DFT results

At the rev-vdW-DF2 level, Sb in place of one Ru atom 4.6 Å below the Ru(10-10) surface shows a vertical position of Sb above the clean surface's outermost atoms of -4.57 angstrom, an off-site relaxation distance of antimony of 0.02 angstrom, a minimum Sb–Ru interatomic distance of 2.71 angstrom, an atoms-in-molecules (AIM) charge of antimony of 0.47 e and a maximum host-atom displacement of 0.10 angstrom.
According to HSE06 ΔSCF on r2SCAN geometries, an O atom (neighbours Ga at 1.95 Å (which has 4 O), In at 2.22 Å (5 O), In at 2.25 Å (6 O), In at 2.47 Å (5 O); 3.87 Å from the defect) at interstitial H (charge -1; as H on metal; nearest metals Ga at 1.5 Å, Ga at 1.9 Å, Ga at 3.1 Å, Ga at 3.6 Å and In at 3.8 Å) in amorphous oxide with a metal composition of In:Ga:Zn = 2:3:1 (remark: not checked against measurements; a learned potential made the glass; usually not the lowest form at this charge; includes a lasting rearrangement of the glass; without the cell's charged background, about 0.2 eV higher per unit of positive charge) has an O 1s BE shift vs. mean O BE of the defect-free film of -0.27 eV.
According to r2SCAN+rVV10, the Ruddlesden-Popper phase Sr2TiO4 with 2 Sn substituted for Ti in a cell of 4 formula units (lowest arrangement found, stress-free, space group Cmmm, the ideal Ruddlesden-Popper cell's axes a ≤ b) (remark: not checked against measurements; its symmetry isn't settled) has a cell parameter a of 3.956 angstrom, a unit-cell edge length b of 3.956 angstrom, a unit-cell edge length c of 12.589 angstrom, a volume per formula unit of 98.50 Å^3 and an average bond angle at the anions bridging octahedra of 180.0 degrees.
At the ωB97M-V//ωB97X-D3(BJ) level, the gas-phase dissociation TiCp(OH)⁺ → TiCp + OH⁺ (remark: not checked against measurements; a ground state's spin is unsure) shows a 0 K dissociation energy of 12.41 eV.
At the ωB97M-V//r2SCAN+rVV10 level, H2O adsorbate on a hydroxylated monoclinic HfO2(001) surface with a bridging OH coverage of 7.6 per nm² (coverage 0.95 × 10¹⁴ cm⁻², molecular state) (remark: not checked against measurements) shows an E_slab+ads − E_slab − E_ads,free of -0.97 eV.
At the RPBE level, Ta at the Cu/TiN coincidence phase boundary with (111) planes facing each other and Ti-terminated TiN (1 solute per 0.66 nm², 4:3 surface unit cell match, twist angle 30°, TiN strain -2.4% and -2.4%) (remark: the same calculation in r2SCAN missed its lab check; an idealized interface, with no sites tried inside the TiN; the conductor would break within itself first) shows a Rice-Wang strengthening energy per solute atom (positive = strengthening, negative = embrittling), solute remaining on the Cu surface of 0.50 eV.
At the ωB97X-D3(BJ) level, gaseous Se(vinyl)2⁻ (doublet, anion of: divinylselenium) (remark: the ion is at best metastable) shows a shortest centre–ligand Se–C bond distance of 1.881 angstrom, a longest Se–C distance from the central atom to a ligand of 2.460 angstrom and a C–Se–C interatomic angle of 89 degrees.
According to rev-vdW-DF2 on r2SCAN+rVV10 geometries, one N2 molecule in amorphous SiOCN with 11 at.% H (Si40O40N18C10H14 model) (at one cell's bottleneck, in a ring of 10 Si, 2 C, 2 N and 6 O atoms, centred 2.19 Å from the nearest atom of the undisturbed glass, closest contact N to H 2.31 Å) (remark: not checked against measurements; the glass is a bond-switching model; for the intact gas, which may also react with the glass) has a permeation activation energy EP (maximum along the most favorable pathway through the glass, measured from the free gas) of 0.96 eV and a diffusion barrier (highest point on the lowest-barrier path through the glass, relative to the lowest-energy site) of 1.26 eV.
At the rev-vdW-DF2//r2SCAN+rVV10 level, the reaction [C2H2N3]* + Mo(CO)6 → [C2H2N3]Mo(CO)5* + CO at a full inhibitor layer of 1,2,4-triazole (bound by triazole + NH2* → C2H2N3* + NH3; 3.4 per nm²), less one molecule per cell, on amorphous Si3N4 surface with 4.3 NH2 nm⁻² and 4.3 NH nm⁻² (simulation cell cross-section 1.16 nm²) (remark: not checked against measurements; its edge-sharing tetrahedra may be unusually reactive; one patch of a glass that a learned potential made; the slab has a lower form) shows an apparent activation energy relative to the separated reactants of 0.74 eV, an Ea from the adsorbed state of 1.35 eV, a reaction energy from the separated reactants to the adsorbed products of -0.12 eV and a reaction energy from the separated reactants to the separated products of 0.14 eV.
According to r2SCAN ΔSCF, an O atom (neighbours In at 2.15 Å (which has 3 O), In at 2.17 Å (5 O), In at 2.19 Å (5 O), In at 2.37 Å (6 O); 2.45 Å from the defect) at an O vacancy (charge 0; the missing O was bonded to 3 In; nearest metals In at 1.5 Å, In at 1.9 Å, In at 2.6 Å, In at 3.0 Å and In at 3.5 Å) in amorphous oxide with a metal composition of In:Ga:Zn = 10:1:1 (remark: not checked against measurements; a learned potential made the glass) has an O 1s BE shift vs. mean O BE of the defect-free film of 0.10 eV.
At the DD-PBE0 level, a substitutional nitrogen impurity (N_O) in amorphous In-Ga-Zn-O of composition In:Ga:Zn = 3:1:2 (relative to half a molecule each of N2 and O2, electron chemical potential at the CBM, O site originally bonded to In at 2.03, 2.05 and 2.08 Å) (remark: a learned potential made the glass; not checked against measurements, and a related check on crystals missed; a single hole may be bound too weakly; one site in one model) shows an energy required to form the defect in charge state 0 of 4.68 eV.
At the ωB97M-V//ωB97X-D3(BJ) level, the gas-phase dissociative electron attachment e⁻ + SnH3(SMe) → SnH2(SMe) + H⁻ (remark: not checked against measurements) shows a thermodynamic threshold energy at 0 K of 2.32 eV.
At the DD-r2SCAN level, a selenium substitutional on oxygen in alpha-quartz SiO2 (P3221) (total spin moment of 2 μB in the +2 charge state and 1 μB in the +1 charge state, with a metastable structure in the +1 charge state) (remark: the spin is unsure) shows an ε(2+/1+) − Ev of 3.24 eV and an Ec − ε(2+/1+) of 7.34 eV.
At the ωB97M-V/C-PCM//B3LYP-D4 with no outer waters and a literature proton hydration energy level, the aqueous equilibrium [SeO(OH)2] ⇌ [SeO2(OH)]⁻ + H⁺ (remark: the same calculation in ωB97M-V/SMD missed its lab check) shows an acidity constant pK_a at 25 °C of 4.1.
At the LAK on r2SCAN geometries level, ZnO (P63mc) with Sb on 1.39% of the Zn sites (5.9×10²⁰ cm⁻³) (periodic array of neutral dopants, at the undoped r2SCAN lattice, site symmetry 3m, no spin-orbit coupling) (remark: not checked against measurements; another form is close in energy, and other methods may prefer it) shows a penetration of the Fermi level into the conduction band of the impurity-free host with as many electrons in a uniform positive background of 0.836 eV.
According to ωB97M-V//ωB97X-D3(BJ), the dissociative (e,2e) ionization of gas-phase SnH(NH2)3 to NH2⁺ and neutral SnH(NH2)2 (remark: not checked against measurements) has a thermodynamic threshold energy at 0 K of 14.27 eV.
At the hybrid DFT (HSE06) level, a substitutional fluorine impurity (F_O) in amorphous In-Ga-Zn-O of composition In:Ga:Zn = 2:1:3 (O site originally coordinated by two Zn (1.98, 2.08 Å) and two In (2.17, 2.22 Å), Fermi level at the CBM, relative to ½F2 and ½O2) (remark: a learned potential made the glass; not checked against measurements; one site in one model) shows an energy required to form the defect in charge state +1 of -1.14 eV.
According to HSE06-D3//r2SCAN+rVV10, Al(NMe2)3 adsorbed on hydroxylated anatase TiO2(001), with 4.7 terminal OH per nm² (coverage 0.78 × 10¹⁴ cm⁻², molecular state) (remark: not checked against measurements; the real surface's reconstruction is left out; counts from the monomer, though the vapour can be largely dimers; at best metastable, as a reacted form is lower in r2SCAN+rVV10) has an E_slab+ads − E_slab − E_ads,free of -2.15 eV.
At the CCSD(T)//ωB97X-D3(BJ) level, the TiOF⁺ + F + 2e⁻ channel in electron ionization of gaseous TiOF2 (remark: not checked against measurements; some of this molecule's thresholds have a large triples correction) shows a thermodynamic threshold energy at 0 K of 14.21 eV.
According to binary-encounter-Bethe (BEB) theory on Hartree-Fock orbitals with an ωB97M-V threshold, gaseous SiCl3(NH2) (name: aminotrichlorosilane) (remark: not checked against measurements) has a total electron ionization cross section at 100 eV of 13.3 Å², a total electron ionization cross section at 200 eV of 10.5 Å², a total electron ionization cross section at 500 eV of 6.05 Å² and a total electron ionization cross section at 1000 eV of 3.64 Å².
At the r2SCAN-D4//ωB97X-D3(BJ) level, the gas-phase dissociative ionization e⁻ + 1-C4H8 → CH3CHCHCH2⁺ + H + 2 e⁻ (parent molecule: 1-butene) shows a thermodynamic threshold energy at 0 K of 10.76 eV.
At the ωB97M-V//ωB97X-D3(BJ) level, gaseous GaMe(vinyl) (name: methyl(vinyl)gallium) shows a Ga 4p weight in the excess-electron MO of the relaxed anion of 37 %, a Ga 4s weight in the excess-electron MO of the relaxed anion of 31 %, a C 2p weight in the excess-electron MO of the relaxed anion of 15 %, a H 1s weight in the excess-electron MO of the relaxed anion of 6 %, a C 2s weight in the excess-electron MO of the relaxed anion of 5 % and a fraction of the relaxed anion's excess-electron orbital outside the occupied free-atom shells of 7 %.
According to ωB97X-D3(BJ), gaseous BMe2(OH2)⁻ (singlet, in loosely held pieces, anion of: aquadimethylboron) has a B Hirshfeld charge of -0.17 e.
According to r2SCAN+rVV10, an F atom (bonded to C; F-C 1.36 Å; one of 4 alike) of intact adsorbed hexafluorobutadiene on Cu(111) (clean surface) (adsorption density 1.14 nm⁻²) has a height along the surface normal, measured from the adsorbate-free slab's topmost heavy atom of 2.9 angstrom.
At the CCSD(T)//ωB97X-D3(BJ) level, dissociative ionization of gaseous CBr3I into CBr3 + I⁺ + 2 e⁻ by electron impact shows a thermodynamic threshold energy at 0 K of 11.90 eV.
At the r2SCAN+rVV10 with HSE06 band edges level, an indium substitutional on boron in hexagonal BN (μi = μi(pure element) for every species) (remark: not converged with the cell's size; not checked against measurements) shows a defect formation enthalpy with the Fermi energy at midgap of 7.18 eV and a favoured charge state with the Fermi energy at the middle of the band gap of 0.00 e.
At the PBEsol + Boltzmann transport with a constant mean free path level, AgPd2Ca2 (Immm) (r2SCAN-relaxed structure, a < b < c) (remark: the same calculation in r2SCAN missed its lab check) shows an ordinary RH (B ∥ a, B → 0, 295 K) of -2.85 ×10⁻¹⁰ m³/C, a low-field Hall coefficient R0 for H ∥ b at T = 295 K of -4.53 ×10⁻¹⁰ m³/C, a low-field ordinary Hall coefficient RH at 295 K for B ∥ c of -1.94 ×10⁻¹⁰ m³/C and a low-field ordinary Hall constant at 295 K, averaged over field directions (positive if hole-like) of -3.11 ×10⁻¹⁰ m³/C.
According to r2SCAN ΔSCF on r2SCAN+rVV10 geometries, a Mg atom (bonded to 4 C, and to 2 Si of the surface) of intact adsorbed MgCp2 on clean Si(100)-p(2×2) with buckled dimers (adsorption density 0.85 nm⁻²) (remark: its lab check passed, but had no case like this; partly dissociated, with a bond stretched by over 18%; its calibration, in a metal, may not carry over) has a Mg 2p3/2 core-electron binding energy (CEBE) from the adsorbate-free substrate's vacuum level on a scale anchored to one measured line of 56.13 eV.
According to r2SCAN+rVV10//rev-vdW-DF2, CH2C(C)O* + O* → CHC(C)O* + OH* on Rh(211) (remark: the same calculation in rev-vdW-DF2 missed its lab check; the slab's lower magnetic state isn't used) has a barrier height from the separately adsorbed reactants of 1.76 eV.
At the r2SCAN+rVV10//rev-vdW-DF2 level, an adlayer of MoCp on Si-terminated Mo3Si(110) (cell cross-section 1.35 nm^2) (remark: not checked against measurements) shows an integral formation energy per adsorbate at 0.7 nm⁻², Mo(s)/CH4(g)/H2(g) references of 4.88 eV, an integral formation energy per adsorbate at 1.5 nm⁻², Mo(s)/CH4(g)/H2(g) references of 4.93 eV, an integral formation energy per adsorbate at 2.2 nm⁻², Mo(s)/CH4(g)/H2(g) references of 4.98 eV, an integral formation energy per adsorbate at 3.0 nm⁻², Mo(s)/CH4(g)/H2(g) references of 5.39 eV and an integral formation energy per adsorbate at 4.4 nm⁻², Mo(s)/CH4(g)/H2(g) references of 5.88 eV.
According to ωB97M-V/SMD//B3LYP-D4, the aqueous cleavage of the Si-O bond of Si(OH)2-O in the ring Si(OH)2O(SiH2O) (a cluster model of strained SiO2) by water (helped by H3PO4) (3 additional explicit water molecules, 1 M etchant, associative mechanism) (remark: this method missed its lab check) has an effective activation Gibbs energy at 25 °C (maximum rise above the lowest preceding minimum, reactants included) of 32.6 kJ mol⁻¹, a common logarithm of the transition-state theory (TST) rate per bond per second in 1 molar etchant at 25 °C of 7.1 and a log k2 (Eyring, per bond, k2 in M⁻¹ s⁻¹, 25 °C, infinite dilution) of 7.1.
At the hybrid DFT (HSE06) level, interstitial O in amorphous In-Ga-Zn oxide (In:Ga:Zn = 1:3:2) (at a site where it rests at charge 0 as a peroxide ion, with O bonded to Ga at 1.88 Å, Zn at 2.08 Å, and O bonded to Ga at 1.84 Å, Fermi level at the conduction band minimum, against ½O2) (remark: a learned potential made the glass; not checked against measurements, and a related check on crystals missed; one site in one model) shows an energy required to form the defect in charge state 0 of 1.27 eV and an energy required to form the defect in charge state -2 of -1.34 eV.